DFT results

Formula  Symmetry  Method  Shear modulus [GPa]  Young's modulus [GPa]
TiCuAg2  P4/nmm  r2SCAN meta-GGA  35  96
K5Bi4InSe2S8  R-3m  r2SCAN+rVV10  26  65
AgInGeS4  Pnma  r2SCAN meta-GGA  21  56
PdPt2Cu3Ag12Au18  P-3m1  r2SCAN meta-GGA  31  87